Calculated properties

1. orthorhombic AsMg2N3 (space group Cmc2_1), temperature: 300, mass of: As, mass: 31.0: Boltzmann equation in r2SCAN, with As's mass set to 31 mean lattice thermal conductivity at 300 K by the Boltzmann equation in r2SCAN, with one element's mass changed 47.59 W/(m K), lattice thermal conductivity in its best direction at 300 K by the Boltzmann equation in r2SCAN, with one element's mass changed 53.92 W/(m K), lattice thermal conductivity in its worst direction at 300 K by the Boltzmann equation in r2SCAN, with one element's mass changed 41.22 W/(m K), ratio of the best direction's lattice thermal conductivity to the worst's at 300 K by the Boltzmann equation in r2SCAN, with one element's mass changed 1.31, mean lattice thermal conductivity with one isotope of each element at 300 K by the Boltzmann equation in r2SCAN, with one element's mass changed 49.92 W/(m K), mean width of the phonons, as a share of their frequency, at 300 K by the Boltzmann equation in r2SCAN, with one element's mass changed 0.57 %
2. Mg3HgTe4 (space group P-43m), temperature: 300, mass of: Hg, mass: 24.3: Boltzmann equation in r2SCAN+rVV10, with Hg's mass set to 24.3 mean lattice thermal conductivity at 300 K by the Boltzmann equation in r2SCAN, with one element's mass changed 5.55 W/(m K), lattice thermal conductivity in its best direction at 300 K by the Boltzmann equation in r2SCAN, with one element's mass changed 5.55 W/(m K), lattice thermal conductivity in its worst direction at 300 K by the Boltzmann equation in r2SCAN, with one element's mass changed 5.55 W/(m K), ratio of the best direction's lattice thermal conductivity to the worst's at 300 K by the Boltzmann equation in r2SCAN, with one element's mass changed 1.00, mean lattice thermal conductivity with one isotope of each element at 300 K by the Boltzmann equation in r2SCAN, with one element's mass changed 5.65 W/(m K), mean width of the phonons, as a share of their frequency, at 300 K by the Boltzmann equation in r2SCAN, with one element's mass changed 2.30 %
3. orthorhombic AlS6Y3 (space group Cmc2_1), temperature: 300, mass of: S, mass: 16.0: Boltzmann equation in r2SCAN, with S's mass set to 16 mean lattice thermal conductivity at 300 K by the Boltzmann equation in r2SCAN, with one element's mass changed 4.59 W/(m K), lattice thermal conductivity in its best direction at 300 K by the Boltzmann equation in r2SCAN, with one element's mass changed 5.22 W/(m K), lattice thermal conductivity in its worst direction at 300 K by the Boltzmann equation in r2SCAN, with one element's mass changed 3.48 W/(m K), ratio of the best direction's lattice thermal conductivity to the worst's at 300 K by the Boltzmann equation in r2SCAN, with one element's mass changed 1.50, mean lattice thermal conductivity with one isotope of each element at 300 K by the Boltzmann equation in r2SCAN, with one element's mass changed 4.60 W/(m K), mean width of the phonons, as a share of their frequency, at 300 K by the Boltzmann equation in r2SCAN, with one element's mass changed 1.63 %
4. MgAl2SiN4 (space group I-42m), temperature: 300, mass of: Mg, mass: 137.0: Boltzmann equation in r2SCAN, with Mg's mass set to 137 mean lattice thermal conductivity at 300 K by the Boltzmann equation in r2SCAN, with one element's mass changed 61.44 W/(m K), lattice thermal conductivity in its best direction at 300 K by the Boltzmann equation in r2SCAN, with one element's mass changed 63.67 W/(m K), lattice thermal conductivity in its worst direction at 300 K by the Boltzmann equation in r2SCAN, with one element's mass changed 56.98 W/(m K), ratio of the best direction's lattice thermal conductivity to the worst's at 300 K by the Boltzmann equation in r2SCAN, with one element's mass changed 1.12, mean lattice thermal conductivity with one isotope of each element at 300 K by the Boltzmann equation in r2SCAN, with one element's mass changed 67.00 W/(m K), mean width of the phonons, as a share of their frequency, at 300 K by the Boltzmann equation in r2SCAN, with one element's mass changed 0.37 %
5. hexagonal InTe (space group P6_3/mmc), temperature: 300, mass of: In, mass: 69.7: Boltzmann equation in r2SCAN+rVV10, with In's mass set to 69.7 mean lattice thermal conductivity at 300 K by the Boltzmann equation in r2SCAN, with one element's mass changed 6.34 W/(m K), lattice thermal conductivity in its best direction at 300 K by the Boltzmann equation in r2SCAN, with one element's mass changed 8.83 W/(m K), lattice thermal conductivity in its worst direction at 300 K by the Boltzmann equation in r2SCAN, with one element's mass changed 1.37 W/(m K), ratio of the best direction's lattice thermal conductivity to the worst's at 300 K by the Boltzmann equation in r2SCAN, with one element's mass changed 6.43, mean lattice thermal conductivity with one isotope of each element at 300 K by the Boltzmann equation in r2SCAN, with one element's mass changed 6.49 W/(m K), mean width of the phonons, as a share of their frequency, at 300 K by the Boltzmann equation in r2SCAN, with one element's mass changed 0.85 %
6. orthorhombic AlO6Sc3 (space group Cmc2_1), temperature: 300, mass of: Sc, mass: 138.9: Boltzmann equation in r2SCAN, with Sc's mass set to 138.9 mean lattice thermal conductivity at 300 K by the Boltzmann equation in r2SCAN, with one element's mass changed 3.96 W/(m K), lattice thermal conductivity in its best direction at 300 K by the Boltzmann equation in r2SCAN, with one element's mass changed 5.13 W/(m K), lattice thermal conductivity in its worst direction at 300 K by the Boltzmann equation in r2SCAN, with one element's mass changed 2.81 W/(m K), ratio of the best direction's lattice thermal conductivity to the worst's at 300 K by the Boltzmann equation in r2SCAN, with one element's mass changed 1.82, mean lattice thermal conductivity with one isotope of each element at 300 K by the Boltzmann equation in r2SCAN, with one element's mass changed 3.96 W/(m K), mean width of the phonons, as a share of their frequency, at 300 K by the Boltzmann equation in r2SCAN, with one element's mass changed 2.55 %
7. Mg4Se3S (space group R3m), temperature: 300, mass of: Mg, mass: 67.0: Boltzmann equation in r2SCAN, with Mg's mass set to 67 mean lattice thermal conductivity at 300 K by the Boltzmann equation in r2SCAN, with one element's mass changed 12.54 W/(m K), lattice thermal conductivity in its best direction at 300 K by the Boltzmann equation in r2SCAN, with one element's mass changed 13.51 W/(m K), lattice thermal conductivity in its worst direction at 300 K by the Boltzmann equation in r2SCAN, with one element's mass changed 10.60 W/(m K), ratio of the best direction's lattice thermal conductivity to the worst's at 300 K by the Boltzmann equation in r2SCAN, with one element's mass changed 1.27, mean lattice thermal conductivity with one isotope of each element at 300 K by the Boltzmann equation in r2SCAN, with one element's mass changed 13.24 W/(m K), mean width of the phonons, as a share of their frequency, at 300 K by the Boltzmann equation in r2SCAN, with one element's mass changed 0.97 %
8. LiAgAl2Se4 (space group I-4), temperature: 300, mass of: Li, mass: 107.9: Boltzmann equation in r2SCAN, with Li's mass set to 107.9 mean lattice thermal conductivity at 300 K by the Boltzmann equation in r2SCAN, with one element's mass changed 2.08 W/(m K), lattice thermal conductivity in its best direction at 300 K by the Boltzmann equation in r2SCAN, with one element's mass changed 2.15 W/(m K), lattice thermal conductivity in its worst direction at 300 K by the Boltzmann equation in r2SCAN, with one element's mass changed 1.94 W/(m K), ratio of the best direction's lattice thermal conductivity to the worst's at 300 K by the Boltzmann equation in r2SCAN, with one element's mass changed 1.11, mean lattice thermal conductivity with one isotope of each element at 300 K by the Boltzmann equation in r2SCAN, with one element's mass changed 2.10 W/(m K), mean width of the phonons, as a share of their frequency, at 300 K by the Boltzmann equation in r2SCAN, with one element's mass changed 2.43 %
9. orthorhombic SiTe4Zr (space group Cmc2_1), temperature: 300, mass of: Si, mass: 118.7: Boltzmann equation in r2SCAN+rVV10, with Si's mass set to 118.7 mean lattice thermal conductivity at 300 K by the Boltzmann equation in r2SCAN, with one element's mass changed 4.12 W/(m K), lattice thermal conductivity in its best direction at 300 K by the Boltzmann equation in r2SCAN, with one element's mass changed 8.09 W/(m K), lattice thermal conductivity in its worst direction at 300 K by the Boltzmann equation in r2SCAN, with one element's mass changed 1.05 W/(m K), ratio of the best direction's lattice thermal conductivity to the worst's at 300 K by the Boltzmann equation in r2SCAN, with one element's mass changed 7.72, mean lattice thermal conductivity with one isotope of each element at 300 K by the Boltzmann equation in r2SCAN, with one element's mass changed 4.19 W/(m K), mean width of the phonons, as a share of their frequency, at 300 K by the Boltzmann equation in r2SCAN, with one element's mass changed 1.30 %
10. rhombohedral AgAsO3 (space group R-3), temperature: 300, mass of: Ag, mass: 23.0: Boltzmann equation in r2SCAN, with Ag's mass set to 23 mean lattice thermal conductivity at 300 K by the Boltzmann equation in r2SCAN, with one element's mass changed 5.06 W/(m K), lattice thermal conductivity in its best direction at 300 K by the Boltzmann equation in r2SCAN, with one element's mass changed 6.42 W/(m K), lattice thermal conductivity in its worst direction at 300 K by the Boltzmann equation in r2SCAN, with one element's mass changed 2.34 W/(m K), ratio of the best direction's lattice thermal conductivity to the worst's at 300 K by the Boltzmann equation in r2SCAN, with one element's mass changed 2.75, mean lattice thermal conductivity with one isotope of each element at 300 K by the Boltzmann equation in r2SCAN, with one element's mass changed 5.06 W/(m K), mean width of the phonons, as a share of their frequency, at 300 K by the Boltzmann equation in r2SCAN, with one element's mass changed 3.46 %
11. monoclinic Ca2Ge3O8 (space group C2/m), temperature: 300, mass of: Ge, mass: 47.9: Boltzmann equation in r2SCAN, with Ge's mass set to 47.9 mean lattice thermal conductivity at 300 K by the Boltzmann equation in r2SCAN, with one element's mass changed 7.90 W/(m K), lattice thermal conductivity in its best direction at 300 K by the Boltzmann equation in r2SCAN, with one element's mass changed 10.49 W/(m K), lattice thermal conductivity in its worst direction at 300 K by the Boltzmann equation in r2SCAN, with one element's mass changed 6.27 W/(m K), ratio of the best direction's lattice thermal conductivity to the worst's at 300 K by the Boltzmann equation in r2SCAN, with one element's mass changed 1.67, mean lattice thermal conductivity with one isotope of each element at 300 K by the Boltzmann equation in r2SCAN, with one element's mass changed 7.96 W/(m K), mean width of the phonons, as a share of their frequency, at 300 K by the Boltzmann equation in r2SCAN, with one element's mass changed 2.42 %
12. orthorhombic AgK2P (space group Cmcm), temperature: 300, mass of: K, mass: 23.0: Boltzmann equation in r2SCAN, with K's mass set to 23 mean lattice thermal conductivity at 300 K by the Boltzmann equation in r2SCAN, with one element's mass changed 1.87 W/(m K), lattice thermal conductivity in its best direction at 300 K by the Boltzmann equation in r2SCAN, with one element's mass changed 2.19 W/(m K), lattice thermal conductivity in its worst direction at 300 K by the Boltzmann equation in r2SCAN, with one element's mass changed 1.54 W/(m K), ratio of the best direction's lattice thermal conductivity to the worst's at 300 K by the Boltzmann equation in r2SCAN, with one element's mass changed 1.42, mean lattice thermal conductivity with one isotope of each element at 300 K by the Boltzmann equation in r2SCAN, with one element's mass changed 1.88 W/(m K), mean width of the phonons, as a share of their frequency, at 300 K by the Boltzmann equation in r2SCAN, with one element's mass changed 3.34 %
13. chalcopyrite AlCuSe2 (space group I-42d), temperature: 300, mass of: Al, mass: 69.7: Boltzmann equation in r2SCAN, with Al's mass set to 69.7 mean lattice thermal conductivity at 300 K by the Boltzmann equation in r2SCAN, with one element's mass changed 7.13 W/(m K), lattice thermal conductivity in its best direction at 300 K by the Boltzmann equation in r2SCAN, with one element's mass changed 7.69 W/(m K), lattice thermal conductivity in its worst direction at 300 K by the Boltzmann equation in r2SCAN, with one element's mass changed 6.85 W/(m K), ratio of the best direction's lattice thermal conductivity to the worst's at 300 K by the Boltzmann equation in r2SCAN, with one element's mass changed 1.12, mean lattice thermal conductivity with one isotope of each element at 300 K by the Boltzmann equation in r2SCAN, with one element's mass changed 7.18 W/(m K), mean width of the phonons, as a share of their frequency, at 300 K by the Boltzmann equation in r2SCAN, with one element's mass changed 1.78 %
14. tetragonal InKTe2 (space group I4/mcm), temperature: 300, mass of: K, mass: 85.5: Boltzmann equation in r2SCAN+rVV10, with K's mass set to 85.5 mean lattice thermal conductivity at 300 K by the Boltzmann equation in r2SCAN, with one element's mass changed 1.36 W/(m K), lattice thermal conductivity in its best direction at 300 K by the Boltzmann equation in r2SCAN, with one element's mass changed 2.26 W/(m K), lattice thermal conductivity in its worst direction at 300 K by the Boltzmann equation in r2SCAN, with one element's mass changed 0.91 W/(m K), ratio of the best direction's lattice thermal conductivity to the worst's at 300 K by the Boltzmann equation in r2SCAN, with one element's mass changed 2.47, mean lattice thermal conductivity with one isotope of each element at 300 K by the Boltzmann equation in r2SCAN, with one element's mass changed 1.37 W/(m K), mean width of the phonons, as a share of their frequency, at 300 K by the Boltzmann equation in r2SCAN, with one element's mass changed 2.10 %
15. tetragonal ordered Mg0.2Cd0.8S (space group I-4), temperature: 300, mass of: Mg, mass: 112.4: Boltzmann equation in r2SCAN+rVV10, with Mg's mass set to 112.4 mean lattice thermal conductivity at 300 K by the Boltzmann equation in r2SCAN, with one element's mass changed 10.26 W/(m K), lattice thermal conductivity in its best direction at 300 K by the Boltzmann equation in r2SCAN, with one element's mass changed 10.93 W/(m K), lattice thermal conductivity in its worst direction at 300 K by the Boltzmann equation in r2SCAN, with one element's mass changed 8.91 W/(m K), ratio of the best direction's lattice thermal conductivity to the worst's at 300 K by the Boltzmann equation in r2SCAN, with one element's mass changed 1.23, mean lattice thermal conductivity with one isotope of each element at 300 K by the Boltzmann equation in r2SCAN, with one element's mass changed 10.64 W/(m K), mean width of the phonons, as a share of their frequency, at 300 K by the Boltzmann equation in r2SCAN, with one element's mass changed 0.81 %
16. orthorhombic AsInSe (space group Pnma), temperature: 300, mass of: Se, mass: 240.0: Boltzmann equation in r2SCAN+rVV10, with Se's mass set to 240 mean lattice thermal conductivity at 300 K by the Boltzmann equation in r2SCAN, with one element's mass changed 4.47 W/(m K), lattice thermal conductivity in its best direction at 300 K by the Boltzmann equation in r2SCAN, with one element's mass changed 9.18 W/(m K), lattice thermal conductivity in its worst direction at 300 K by the Boltzmann equation in r2SCAN, with one element's mass changed 0.93 W/(m K), ratio of the best direction's lattice thermal conductivity to the worst's at 300 K by the Boltzmann equation in r2SCAN, with one element's mass changed 9.85, mean lattice thermal conductivity with one isotope of each element at 300 K by the Boltzmann equation in r2SCAN, with one element's mass changed 4.58 W/(m K), mean width of the phonons, as a share of their frequency, at 300 K by the Boltzmann equation in r2SCAN, with one element's mass changed 1.09 %
17. ZnIn2SnP4 (space group I-42m), temperature: 300, mass of: P, mass: 75.0: Boltzmann equation in r2SCAN+rVV10, with P's mass set to 75 mean lattice thermal conductivity at 300 K by the Boltzmann equation in r2SCAN, with one element's mass changed 22.12 W/(m K), lattice thermal conductivity in its best direction at 300 K by the Boltzmann equation in r2SCAN, with one element's mass changed 22.21 W/(m K), lattice thermal conductivity in its worst direction at 300 K by the Boltzmann equation in r2SCAN, with one element's mass changed 22.07 W/(m K), ratio of the best direction's lattice thermal conductivity to the worst's at 300 K by the Boltzmann equation in r2SCAN, with one element's mass changed 1.01, mean lattice thermal conductivity with one isotope of each element at 300 K by the Boltzmann equation in r2SCAN, with one element's mass changed 22.39 W/(m K), mean width of the phonons, as a share of their frequency, at 300 K by the Boltzmann equation in r2SCAN, with one element's mass changed 0.94 %
18. monoclinic Ca2NbNdO6 (space group Pc), temperature: 300, mass of: Nd, mass: 40.0: Boltzmann equation in r2SCAN, with Nd's mass set to 40 mean lattice thermal conductivity at 300 K by the Boltzmann equation in r2SCAN, with one element's mass changed 2.10 W/(m K), lattice thermal conductivity in its best direction at 300 K by the Boltzmann equation in r2SCAN, with one element's mass changed 2.17 W/(m K), lattice thermal conductivity in its worst direction at 300 K by the Boltzmann equation in r2SCAN, with one element's mass changed 1.99 W/(m K), ratio of the best direction's lattice thermal conductivity to the worst's at 300 K by the Boltzmann equation in r2SCAN, with one element's mass changed 1.09, mean lattice thermal conductivity with one isotope of each element at 300 K by the Boltzmann equation in r2SCAN, with one element's mass changed 2.10 W/(m K), mean width of the phonons, as a share of their frequency, at 300 K by the Boltzmann equation in r2SCAN, with one element's mass changed 4.97 %
19. clinopyroxene O3SiZn, temperature: 300, mass of: Zn, mass: 24.3: Boltzmann equation in r2SCAN, with Zn's mass set to 24.3 mean lattice thermal conductivity at 300 K by the Boltzmann equation in r2SCAN, with one element's mass changed 4.34 W/(m K), lattice thermal conductivity in its best direction at 300 K by the Boltzmann equation in r2SCAN, with one element's mass changed 7.53 W/(m K), lattice thermal conductivity in its worst direction at 300 K by the Boltzmann equation in r2SCAN, with one element's mass changed 2.61 W/(m K), ratio of the best direction's lattice thermal conductivity to the worst's at 300 K by the Boltzmann equation in r2SCAN, with one element's mass changed 2.88, mean lattice thermal conductivity with one isotope of each element at 300 K by the Boltzmann equation in r2SCAN, with one element's mass changed 4.36 W/(m K), mean width of the phonons, as a share of their frequency, at 300 K by the Boltzmann equation in r2SCAN, with one element's mass changed 2.83 %
20. rhombohedral Be4NaP3 (space group R-3m), temperature: 300, mass of: Na, mass: 6.9: Boltzmann equation in r2SCAN, with Na's mass set to 6.9 mean lattice thermal conductivity at 300 K by the Boltzmann equation in r2SCAN, with one element's mass changed 8.56 W/(m K), lattice thermal conductivity in its best direction at 300 K by the Boltzmann equation in r2SCAN, with one element's mass changed 11.38 W/(m K), lattice thermal conductivity in its worst direction at 300 K by the Boltzmann equation in r2SCAN, with one element's mass changed 2.93 W/(m K), ratio of the best direction's lattice thermal conductivity to the worst's at 300 K by the Boltzmann equation in r2SCAN, with one element's mass changed 3.89, mean lattice thermal conductivity with one isotope of each element at 300 K by the Boltzmann equation in r2SCAN, with one element's mass changed 8.56 W/(m K), mean width of the phonons, as a share of their frequency, at 300 K by the Boltzmann equation in r2SCAN, with one element's mass changed 4.09 %
21. cubic H6MnSc2 (space group Fm-3m), temperature: 300, mass of: H, mass: 16.0: Boltzmann equation in r2SCAN, with H's mass set to 16 (remark: without scattering by electrons or spins; metallic, and in good metals electrons carry most of the heat; the lattice part leaves out scattering by electrons, so may be too high) mean lattice thermal conductivity at 300 K by the Boltzmann equation in r2SCAN, with one element's mass changed 3.54 W/(m K), lattice thermal conductivity in its best direction at 300 K by the Boltzmann equation in r2SCAN, with one element's mass changed 3.54 W/(m K), lattice thermal conductivity in its worst direction at 300 K by the Boltzmann equation in r2SCAN, with one element's mass changed 3.54 W/(m K), ratio of the best direction's lattice thermal conductivity to the worst's at 300 K by the Boltzmann equation in r2SCAN, with one element's mass changed 1.00, mean lattice thermal conductivity with one isotope of each element at 300 K by the Boltzmann equation in r2SCAN, with one element's mass changed 3.55 W/(m K), lattice thermal conductivity along a at 300 K by the Boltzmann equation in r2SCAN, with one element's mass changed 3.54 W/(m K)
22. tetragonal Al2CS (space group I-42d), temperature: 300, grain: 20, mass of: Al, mass: 69.7: Boltzmann equation in r2SCAN, with Al's mass set to 69.7 mean lattice thermal conductivity at 300 K by the Boltzmann equation in r2SCAN, with one element's mass changed 34.29 W/(m K), lattice thermal conductivity in its best direction at 300 K by the Boltzmann equation in r2SCAN, with one element's mass changed 39.53 W/(m K), lattice thermal conductivity in its worst direction at 300 K by the Boltzmann equation in r2SCAN, with one element's mass changed 31.67 W/(m K), ratio of the best direction's lattice thermal conductivity to the worst's at 300 K by the Boltzmann equation in r2SCAN, with one element's mass changed 1.25, mean lattice thermal conductivity with one isotope of each element at 300 K by the Boltzmann equation in r2SCAN, with one element's mass changed 34.55 W/(m K), mean width of the phonons, as a share of their frequency, at 300 K by the Boltzmann equation in r2SCAN, with one element's mass changed 0.39 %
23. trigonal GaLaO6Te (space group P-31c), temperature: 300, mass of: La, mass: 23.0: Boltzmann equation in r2SCAN, with La's mass set to 23 mean lattice thermal conductivity at 300 K by the Boltzmann equation in r2SCAN, with one element's mass changed 9.35 W/(m K), lattice thermal conductivity in its best direction at 300 K by the Boltzmann equation in r2SCAN, with one element's mass changed 10.59 W/(m K), lattice thermal conductivity in its worst direction at 300 K by the Boltzmann equation in r2SCAN, with one element's mass changed 6.85 W/(m K), ratio of the best direction's lattice thermal conductivity to the worst's at 300 K by the Boltzmann equation in r2SCAN, with one element's mass changed 1.54, mean lattice thermal conductivity with one isotope of each element at 300 K by the Boltzmann equation in r2SCAN, with one element's mass changed 9.42 W/(m K), mean width of the phonons, as a share of their frequency, at 300 K by the Boltzmann equation in r2SCAN, with one element's mass changed 1.72 %
24. trigonal NaO6SbTe (space group P-31c), temperature: 300, mass of: Sb, mass: 74.9: Boltzmann equation in r2SCAN, with Sb's mass set to 74.9 mean lattice thermal conductivity at 300 K by the Boltzmann equation in r2SCAN, with one element's mass changed 11.80 W/(m K), lattice thermal conductivity in its best direction at 300 K by the Boltzmann equation in r2SCAN, with one element's mass changed 16.79 W/(m K), lattice thermal conductivity in its worst direction at 300 K by the Boltzmann equation in r2SCAN, with one element's mass changed 1.83 W/(m K), ratio of the best direction's lattice thermal conductivity to the worst's at 300 K by the Boltzmann equation in r2SCAN, with one element's mass changed 9.17, mean lattice thermal conductivity with one isotope of each element at 300 K by the Boltzmann equation in r2SCAN, with one element's mass changed 11.99 W/(m K), mean width of the phonons, as a share of their frequency, at 300 K by the Boltzmann equation in r2SCAN, with one element's mass changed 1.31 %
25. 2H-CuO2Y, temperature: 300, mass of: Y, mass: 175.0: Boltzmann equation in r2SCAN, with Y's mass set to 175 mean lattice thermal conductivity at 300 K by the Boltzmann equation in r2SCAN, with one element's mass changed 20.06 W/(m K), lattice thermal conductivity in its best direction at 300 K by the Boltzmann equation in r2SCAN, with one element's mass changed 21.08 W/(m K), lattice thermal conductivity in its worst direction at 300 K by the Boltzmann equation in r2SCAN, with one element's mass changed 19.54 W/(m K), ratio of the best direction's lattice thermal conductivity to the worst's at 300 K by the Boltzmann equation in r2SCAN, with one element's mass changed 1.08, mean lattice thermal conductivity with one isotope of each element at 300 K by the Boltzmann equation in r2SCAN, with one element's mass changed 20.25 W/(m K), mean width of the phonons, as a share of their frequency, at 300 K by the Boltzmann equation in r2SCAN, with one element's mass changed 1.61 %
26. orthorhombic N2SiZn, temperature: 300, grain: 20, mass of: Si, mass: 65.4: Boltzmann equation in r2SCAN, with Si's mass set to 65.4 mean lattice thermal conductivity at 300 K by the Boltzmann equation in r2SCAN, with one element's mass changed 55.75 W/(m K), lattice thermal conductivity in its best direction at 300 K by the Boltzmann equation in r2SCAN, with one element's mass changed 61.51 W/(m K), lattice thermal conductivity in its worst direction at 300 K by the Boltzmann equation in r2SCAN, with one element's mass changed 50.51 W/(m K), ratio of the best direction's lattice thermal conductivity to the worst's at 300 K by the Boltzmann equation in r2SCAN, with one element's mass changed 1.22, mean lattice thermal conductivity with one isotope of each element at 300 K by the Boltzmann equation in r2SCAN, with one element's mass changed 58.17 W/(m K), mean width of the phonons, as a share of their frequency, at 300 K by the Boltzmann equation in r2SCAN, with one element's mass changed 0.72 %
27. cubic O8SiZr3 (space group P-43m), temperature: 300, grain: 20, mass of: Zr, mass: 47.9: Boltzmann equation in r2SCAN, with Zr's mass set to 47.9 mean lattice thermal conductivity at 300 K by the Boltzmann equation in r2SCAN, with one element's mass changed 8.32 W/(m K), lattice thermal conductivity in its best direction at 300 K by the Boltzmann equation in r2SCAN, with one element's mass changed 8.32 W/(m K), lattice thermal conductivity in its worst direction at 300 K by the Boltzmann equation in r2SCAN, with one element's mass changed 8.32 W/(m K), ratio of the best direction's lattice thermal conductivity to the worst's at 300 K by the Boltzmann equation in r2SCAN, with one element's mass changed 1.00, mean lattice thermal conductivity with one isotope of each element at 300 K by the Boltzmann equation in r2SCAN, with one element's mass changed 8.38 W/(m K), mean width of the phonons, as a share of their frequency, at 300 K by the Boltzmann equation in r2SCAN, with one element's mass changed 1.55 %
28. 1T-HfS2, temperature: 300, mass of: S, mass: 154.5: Boltzmann equation in r2SCAN+rVV10, with S's mass set to 154.5 mean lattice thermal conductivity at 300 K by the Boltzmann equation in r2SCAN, with one element's mass changed 9.41 W/(m K), lattice thermal conductivity in its best direction at 300 K by the Boltzmann equation in r2SCAN, with one element's mass changed 13.09 W/(m K), lattice thermal conductivity in its worst direction at 300 K by the Boltzmann equation in r2SCAN, with one element's mass changed 2.06 W/(m K), ratio of the best direction's lattice thermal conductivity to the worst's at 300 K by the Boltzmann equation in r2SCAN, with one element's mass changed 6.36, mean lattice thermal conductivity with one isotope of each element at 300 K by the Boltzmann equation in r2SCAN, with one element's mass changed 9.47 W/(m K), mean width of the phonons, as a share of their frequency, at 300 K by the Boltzmann equation in r2SCAN, with one element's mass changed 1.20 %
29. triclinic Hg2Mo2O7 (space group P-1), temperature: 300, mass of: Hg, mass: 107.9: Boltzmann equation in r2SCAN, with Hg's mass set to 107.9 mean lattice thermal conductivity at 300 K by the Boltzmann equation in r2SCAN, with one element's mass changed 2.20 W/(m K), lattice thermal conductivity in its best direction at 300 K by the Boltzmann equation in r2SCAN, with one element's mass changed 3.56 W/(m K), lattice thermal conductivity in its worst direction at 300 K by the Boltzmann equation in r2SCAN, with one element's mass changed 1.13 W/(m K), ratio of the best direction's lattice thermal conductivity to the worst's at 300 K by the Boltzmann equation in r2SCAN, with one element's mass changed 3.14, mean lattice thermal conductivity with one isotope of each element at 300 K by the Boltzmann equation in r2SCAN, with one element's mass changed 2.21 W/(m K), mean width of the phonons, as a share of their frequency, at 300 K by the Boltzmann equation in r2SCAN, with one element's mass changed 3.05 %
30. ilmenite-type GeMgO3 (space group R-3), temperature: 300, grain: 20, mass of: Mg, mass: 65.4: Boltzmann equation in r2SCAN+rVV10, with Mg's mass set to 65.4 mean lattice thermal conductivity at 300 K by the Boltzmann equation in r2SCAN, with one element's mass changed 16.57 W/(m K), lattice thermal conductivity in its best direction at 300 K by the Boltzmann equation in r2SCAN, with one element's mass changed 17.32 W/(m K), lattice thermal conductivity in its worst direction at 300 K by the Boltzmann equation in r2SCAN, with one element's mass changed 15.06 W/(m K), ratio of the best direction's lattice thermal conductivity to the worst's at 300 K by the Boltzmann equation in r2SCAN, with one element's mass changed 1.15, mean lattice thermal conductivity with one isotope of each element at 300 K by the Boltzmann equation in r2SCAN, with one element's mass changed 17.10 W/(m K), mean width of the phonons, as a share of their frequency, at 300 K by the Boltzmann equation in r2SCAN, with one element's mass changed 1.28 %
31. chalcopyrite BeP2Sn, temperature: 300, mass of: Be, mass: 112.4: Boltzmann equation in r2SCAN, with Be's mass set to 112.4 mean lattice thermal conductivity at 300 K by the Boltzmann equation in r2SCAN, with one element's mass changed 50.30 W/(m K), lattice thermal conductivity in its best direction at 300 K by the Boltzmann equation in r2SCAN, with one element's mass changed 50.95 W/(m K), lattice thermal conductivity in its worst direction at 300 K by the Boltzmann equation in r2SCAN, with one element's mass changed 49.00 W/(m K), ratio of the best direction's lattice thermal conductivity to the worst's at 300 K by the Boltzmann equation in r2SCAN, with one element's mass changed 1.04, mean lattice thermal conductivity with one isotope of each element at 300 K by the Boltzmann equation in r2SCAN, with one element's mass changed 59.36 W/(m K), mean width of the phonons, as a share of their frequency, at 300 K by the Boltzmann equation in r2SCAN, with one element's mass changed 0.25 %
32. chalcopyrite As2CdSi (space group I-42d), temperature: 300, mass of: Cd, mass: 24.3: Boltzmann equation in r2SCAN, with Cd's mass set to 24.3 mean lattice thermal conductivity at 300 K by the Boltzmann equation in r2SCAN, with one element's mass changed 16.71 W/(m K), lattice thermal conductivity in its best direction at 300 K by the Boltzmann equation in r2SCAN, with one element's mass changed 17.44 W/(m K), lattice thermal conductivity in its worst direction at 300 K by the Boltzmann equation in r2SCAN, with one element's mass changed 15.26 W/(m K), ratio of the best direction's lattice thermal conductivity to the worst's at 300 K by the Boltzmann equation in r2SCAN, with one element's mass changed 1.14, mean lattice thermal conductivity with one isotope of each element at 300 K by the Boltzmann equation in r2SCAN, with one element's mass changed 16.81 W/(m K), mean width of the phonons, as a share of their frequency, at 300 K by the Boltzmann equation in r2SCAN, with one element's mass changed 0.67 %